Simulation summary

C6H6N2S in P21/c
functional: r2SCAN+rVV10
distance to the next valence band: 0.00 eV